Simulation summary

| crystal | space group | case | theory | remark | result |
|---|---|---|---|---|---|
| MgHgZn8Se6Te4 | C2, No. 5 | - | PET-OMat-S (machine-learned potential) | - | bulk modulus B0 47 GPa |
| C8H26Al2N4 | P-1, No. 2 | at 4.5 GPa | revM06 | - | calculated minimum direct band gap 7.182 eV |
| MgCdC2O6 | R-3, No. 148 | on the lattice of MgFeC2O6 | PBEsol | - | Voigt–Reuss–Hill shear modulus 59.45 GPa; Hill-averaged Young's modulus 159.7 GPa; elastic modulus C11 322.2 GPa; elastic modulus C12 149.1 GPa; elastic modulus C13 129.4 GPa |
| LiScRhPt | F-43m, No. 216 | - | LAK | - | formation enthalpy -0.88 eV per atom |
| LiCa2RuO6 | I4/m, No. 87 | +1.6% uniaxial strain along [110] | r2SCAN | - | net magnetic moment μ 0.10 μ_B/atom |
| Ti4Rh4AsP3 | P-43m, No. 215 | - | revTPSS | - | onset energy of strong light absorption (abs. coeff. 10/μm) 2.047 eV; R(589 nm) 54.81 %; real refractive index (589 nm) 6.612; absorption index k at 589 nm 0.764; real refractive index (193 nm) 1.764; absorption index k at 193 nm 2.460 |
| AuCuZn4 | C2/m, No. 12 | - | PET-OMAD-S (machine-learned potential) | - | Voigt–Reuss–Hill shear modulus 35.73 GPa; Hill-averaged Young's modulus 97.25 GPa; νH 0.361; vL (polycrystal) 3.960 km s⁻¹; transverse sound velocity vt of the polycrystalline aggregate 1.847 km s⁻¹; θD from elastic constants 258.1 K |
| beta-Ge3N4 | - | - | HSE06 | doubtful | reciprocal of the direction-averaged inverse hole effective mass 6.244 m_0 |
| Cd2PbSe2Te | P3m1, No. 156 | - | WC | - | reciprocal of the direction-averaged inverse hole effective mass 0.433 m_0 |
| C28H16S2 | P21/c | at 1.5 GPa | r²SCAN+D3(BJ) | - | distance from sulfur to the furthest atom in its first coordination sphere 1.741 Å; relative volume change -7.971 % |
| Ti2Al3Pt3 | R-3m, No. 166 | - | PBEsol | - | bulk modulus B0 168 GPa |
| MgMn3SSe3 | P3m1 | - | PBEsol+DMFT | - | largest screened d-shell local moment in the paramagnetic phase 4.799 μ_B; largest instantaneous d-shell magnetic moment 4.820 μ_B |
| YLu2Au3 | P4/mmm, No. 123 | - | WC | - | R(589 nm) 49.44 %; real refractive index (589 nm) 1.472; real refractive index (193 nm) 1.745; absorption index k at 193 nm 2.029 |
| Ge3Bi6SbAs2 | C2/m, No. 12 | - | WC | - | N(E) within ~0.4 eV of EF 0.523 states/eV per atom |
| C14H10Br2 | P21/c | at 1 GPa | r²SCAN+D3(BJ) | - | electron effective mass 2.63 m_0 |
| ordered MoSe0.25Te1.75 | Pm, No. 6 | - | rev-vdW-DF2 | - | reciprocal of the direction-averaged inverse hole effective mass 2.035 m_0 |